| compound | system | theory | remark | result |
|---|---|---|---|---|
| clean Si(001)-(2×1) with a top layer of Ge | reaction GeH4(g) → GeH3* + H* (dissociative adsorption) at the two atoms of one dimer (bare Ge and bare Ge), 2.36 nm² surface cell | r2SCAN+rVV10 | - | Ge-Ge distance at the transition state (a bond that the reaction forms) 2.89 Å; H-Ge distance at the transition state (a bond that the reaction forms) 1.66 Å; Ge-H distance at the transition state (a bond that the reaction breaks) 1.86 Å; lower bound on the transition state's imaginary frequency 302 cm-1 |
| InGaZnO4 (amorphous) | O atom (bonded to 1 In, 1 Ga and 2 Zn; to 1 In, 1 Ga and 1 Zn without the defect; 2.60 Å from the defect) at interstitial H (charge -1; as a hydroxyl; nearest metals Ga at 2.4 Å, In at 2.5 Å, In at 2.7 Å, In at 2.9 Å and In at 3.1 Å) | HSE06 on r2SCAN geometries | such values missed their lab check; a learned potential made the glass; metals trap two of the electrons, and in HSE06 such forms are almost never as stable as charge +1; includes a lasting rearrangement of the glass | quadrupole coupling C_Q of ¹⁷O 4.07 MHz |
| pristine Rh(111) | B atom (bonded to 3 C, and to 3 Rh of the surface) of intact adsorbed BMe3, areal coverage of 1.01 per square nanometer | RPBE ΔSCF on r2SCAN+rVV10 geometries | its lab check passed, but had no case like this | core-level B 1s binding energy (from the Fermi level, calibrated to one measured line) 189.06 eV |
| zinc-blende aluminum arsenide | Ca atom occupying an Al lattice site, under the most favourable growth conditions for the dopant, Δμ_Ca = -2.56 eV and Δμ_Al = -1.21 eV relative to the elemental phases | r2SCAN with HSE06 band edges + a polaron self-interaction correction | not checked against measurements | formation energy with Fermi level at valence band top (charge 0) 2.32 eV |
| hydroxylated α-cristobalite SiO2(101) (single silanols, 4.9 OH/nm²) | N atom (in C3H9NSi; bonded to 2 C and Si; accepting an H bond from O) of the adsorbed product of the step O-SiMe2(NMe2)* + H → O-SiMe(NMe2)* + CH4 (earlier: SiMe2(NMe2)2 binds at O-H and loses NMe2 as HNMe2), areal coverage of 0.61 per square nanometer | r2SCAN ΔSCF on r2SCAN+rVV10 geometries | its lab check passed, but had no case like this; the product may have lower forms | core-level N 1s binding energy (from the vacuum level of the adsorbate-free surface, calibrated to one measured line) 404.56 eV |
| CHF3 adsorbed on hydroxylated α-Al2O3(0001), with 15.3 bridging OH per nm² | coverage 0.73 per nm², intact | r2SCAN+rVV10 | - | net Bader charge on the adsorbate -0.03 e; vacuum level shift on adsorption 0.49 eV |
| superlattice of alternating rutile TiO2 and SiO2 layers in the (110) orientation | 3 and 1 cation planes in turn, stress-free, space group Pmma | DFT (PBEsol) | not checked against measurements; functionals give different space groups | computed band gap 1.3 eV |
| amorphous Si2N2O (1.7 NH2/nm², 3.4 OH/nm², 3.4 NH/nm²) | reaction O-[C3H9Si]* + MoCl5 → O-MoCl4* + [C3H9Si]Cl at a full inhibitor layer of (dimethylamino)trimethylsilane (bound by SiMe3(NMe2) + H* → SiC3H9* + C2H7N; 2.5 per nm²), less one molecule per cell,, 1.18 nm² supercell | rev-vdW-DF2//r2SCAN+rVV10 | not checked against measurements; its edge-sharing tetrahedra may be unusually reactive; one patch of a glass that a learned potential made; the slab has a lower form | transition-state energy (relative to the separated reactants) 1.62 eV; activation barrier (from the adsorbed state) 2.23 eV; reaction energy (from the separated reactants to the separated products) 0.12 eV |
| surface reaction NH3(ads) + O(ads) → NH2(ads) + OH(ads) on Al/Sc-terminated Al3Sc(111) | - | rev-vdW-DF2 | - | N-H distance in the transition state (breaking bond) 1.43 Å; H-O distance in the transition state (forming bond) 1.15 Å; magnitude of the transition state's imaginary frequency (rigid slab) 873 cm-1; net Bader charge on the adsorbate in the transition state -1.76 e; zero-point correction to the forward barrier -0.13 eV |
| aqueous cleavage of the B-N bond of B(OH)2-NHBH2 (a cluster model of boron nitride) by F⁻ | 3 extra explicit H2O, [etchant] = 1 M, associative pathway | ωB97M-V/C-PCM//B3LYP-D4 | this method missed its lab check | Gibbs energy barrier at 25 °C (largest rise from the reactants or any minimum reached first) 111.9 kJ/mol; log10 of the Eyring rate per bond in s⁻¹ (25 °C, 1 mol/L of etchant) -6.8 |
| V_O defect in the interface region of a-Al2O3 on a-InGaZnO4 | 3.1 Å from interface 2 in a-Al2O3, coordinated by 3 Al | HSE06 hybrid DFT | one site in one model; not converged with the cell's size; a lower structure may be missing; this method missed its lab check | effective correlation energy U (charge +1) -0.66 eV |
| m-zirconium oxide | S atom occupying an O lattice site, at the O site with 3 Zr neighbors (average distance 2.09 Å), spin moment 0 μB in the +2 charge state and 1 μB in the +1 charge state | HSE06 hybrid DFT | it has rearranged away from the named sites; one charge is never the lowest (negative U); such energies were too low in their lab check | vertical emission energy if radiative (electron capture at charge +2) 0.55 eV; vertical photoionization energy (electron release from charge +1) 4.96 eV |
| the reaction CH3F* → CH3* + F* on W(110) | - | r2SCAN+rVV10//rev-vdW-DF2 | the same calculation in rev-vdW-DF2 missed its lab check | activation barrier from the adsorbed reactant 0.81 eV; energy of the transition state relative to the gas-phase reactant 0.35 eV |
| intermediate species formed as NbBr5 and N2H4 undergo gas-phase protonolysis to Nb(NH2NH)Br4 and HBr | 2S + 1 = 1, sole reacting bonds: old H-N, new Nb-N | PBE0-D3(BJ)//ωB97X-D3(BJ) | not checked against measurements | enthalpy at 298 K relative to the separated reactants -47.7 kJ/mol |
| aqueous conversion of [PbCl3]⁻ (trigonal pyramidal, singlet) to [PbCl3(H2O)]⁻ (seesaw, singlet) | equation balanced using liquid H2O | LC-ωPBE-D3(BJ)/SMD//B3LYP-D4 with no outer waters | not checked against measurements | standard Gibbs energy change at 25 °C 28.9 kJ/mol |
| gas-phase dissociative electron attachment e⁻ + Ni(MeCp)F → NiF + MeCp⁻ | - | ωB97M-V//ωB97X-D3(BJ) | not checked against measurements | thermochemical threshold energy at 0 K 1.88 eV |
| H/Ge(100), coverage 9.4 H nm⁻², adsorbed on the clean p(2×2) buckled-dimer reconstruction | removal of one surface atom as GeH2(g), 1.28 nm² surface cell | r2SCAN+rVV10 | not checked against measurements; a rebuilt layer, which a real surface needn't reach; an upper bound | removal energy (at the easiest site found, with any ligands taken from the surface) 4.00 eV |
| antipolar orthorhombic Pbca HfO2 with cation fractions of 6.25% lutetium and 6.25% tantalum | fully relaxed, single Hf28Lu2Ta2O64 SQS | DFT (PBEsol) | not checked against measurements | shortest edge of the pseudocubic cell 4.995 Å; middle edge of the pseudocubic cell 5.051 Å; longest edge of the pseudocubic cell 5.219 Å |
| layered hexagonal (held flat) GaN with Zn on 2.08% of the cation sites and O on 2.08% of the anion sites | stress-free, one quasi-random Ga47ZnN47O cell | HSE06 on r2SCAN+rVV10 geometries | not checked against measurements | energy relative to the wurtzite phase 476.6 meV per formula unit |
| CsCl-type CuPd | - | r2SCAN meta-GGA | not checked against measurements | ballistic conductance per area (across the (001) plane) 0.825 ×10¹⁵ S/m²; ballistic conductance per area (across the (110) plane) 0.722 ×10¹⁵ S/m²; ballistic conductance per area (across the (111) plane) 0.758 ×10¹⁵ S/m²; ballistic conductance per area (mean over all planes) 0.764 ×10¹⁵ S/m² |
| bare Ru(0001) surface | reaction Hf(NMe2)4 → Hf(NMe2)3* + NMe2* (dissociative adsorption), 1.01 nm² surface cell | r2SCAN+rVV10 | - | zero-point correction to the adsorption energy before reaction 0.00 eV; zero-point correction to the reaction energy (from the separated reactants to the product) 0.00 eV |
| amorphous 5:1:3 indium-gallium-zinc oxide | O atom (neighbours Ga at 1.84 Å (which has 4 O), In at 2.19 Å (6 O), In at 2.28 Å (6 O), Zn at 2.35 Å (5 O); 2.68 Å from the defect) at an O vacancy (charge +2; the missing O was bonded to 2 In and 1 Zn; nearest metals Zn at 2.2 Å, In at 2.3 Å, In at 2.7 Å, Zn at 3.2 Å and In at 3.3 Å) | r2SCAN with half a core hole | such values missed their lab check; a learned potential made the glass | shift of the onset of the O K-edge absorption (relative to the same atom without the defect) -0.13 eV; shift of the centroid of the O K-edge absorption (relative to the same atom without the defect) -0.17 eV |
| amorphous 2:1:3 indium-gallium-zinc oxide | Zn atom (bonded to 4 O; 2.45 Å from the defect) at an O vacancy (charge 0; the missing O was bonded to 2 In and 2 Zn; nearest metals Zn at 1.6 Å, In at 1.7 Å, In at 2.4 Å, Zn at 2.4 Å and Zn at 3.7 Å) | r2SCAN meta-GGA | not checked against measurements; a learned potential made the glass; with the core hole its sign may differ | initial-state Zn 1s binding-energy shift (relative to its element's mean in the defect-free film) 0.22 eV; initial-state Zn 1s binding-energy shift (relative to the same atom without the defect) 0.28 eV |
| gas-phase reaction InMe2(SMe) → InMe2 + SMe | - | a collision-limit estimate on ωB97M(2)//PBE0-D3(BJ) | not checked against measurements | log10 of an upper bound on the high-pressure rate constant in s⁻¹ (200 °C) -15.7; log10 of an upper bound on the high-pressure rate constant in s⁻¹ (300 °C) -9.7; log10 of an upper bound on the high-pressure rate constant in s⁻¹ (400 °C) -5.5 |